Task: estimate the r²SCAN result for NaMn<sub>3</sub>O<sub>6</sub> (P1).
Answer: computed band gap 1.14 eV